Sr2Mg7As6 (strontium magnesium arsenide) (R-3); r2SCAN+rVV10; formation energy -1.00 eV/atom
ilmenite-type NaNbO3 (R-3); r2SCAN meta-GGA; formation energy -2.74 eV/atom [measured: NaNbO3 (Pbcm): formation enthalpy -1315.9 kJ/mol (298 K)]
Pt3C2O2 (P-31m); GGA-PBEsol; formation energy -0.31 eV/atom
Li-La-Au compound LiLaAu2 (Fm-3m); GGA-PBE; formation energy -0.67 eV/atom
K3PtH6 (I4/mmm); r2SCAN meta-GGA; formation energy -0.42 eV/atom
Ge2SiSe4 (Pc); r2SCAN meta-GGA; formation energy -0.31 eV/atom
Y2O (yttrium oxide) (I4_1/amd); r2SCAN meta-GGA; formation energy -2.05 eV/atom
Ba2SeCl2 (P-4m2); r2SCAN+rVV10; formation energy -2.60 eV/atom